Compound & Space group & Method & Result \\
\hline
zirconium titanium palladium antimonide (ZrTi$_2$Pd$_4$Sb$_4$) & #6 & r2SCAN & mean atoms-in-molecules (AIM) basin volume for Zr 15.1 Å3; mean atoms-in-molecules (AIM) basin volume for Ti 11.9 Å3; mean atoms-in-molecules (AIM) basin volume for Pd 19.7 Å3; mean atoms-in-molecules (AIM) basin volume for Sb 25.5 Å3 \\
La$_2$Ru$_2$Ga intermetallic & #64 & r2SCAN & mean atoms-in-molecules (AIM) basin volume for La 22.6 Å3; mean atoms-in-molecules (AIM) basin volume for Ru 23.1 Å3; mean atoms-in-molecules (AIM) basin volume for Ga 18.5 Å3 \\